DFT results

bare MgO(100), reaction MgCl2(PEt3)* + PEt3(g) → MgCl2(PEt3)2* at a top Mg atom (originally bonded to 5 O), 1.41 nm² cell
functional: rev-vdW-DF2//r²SCAN+rVV10
remark: not checked against measurements; a state may be metastable; crowded by its periodic images
reaction energy of the ligand's uptake: -0.55 eV

amorphous In-Ga-Zn oxide (In:Ga:Zn = 1:4:1), In atom (with a share of the trapped electrons; neighbours O at 2.15, 2.18, 2.22 and 2.24 Å; nearest metal Zn at 2.84 Å; 1.71 Å from the defect) at an O vacancy (charge 0; the missing O was bonded to 1 In, 1 Ga and 2 Zn; nearest metals Zn at 1.7 Å, In at 1.7 Å, Zn at 1.8 Å, Ga at 2.4 Å and Ga at 3.6 Å)
functional: LAK ΔSCF on r²SCAN geometries
remark: not checked against measurements; a learned potential made the glass
core-level In 3d binding-energy shift (relative to its element's mean in the defect-free film): -0.18 eV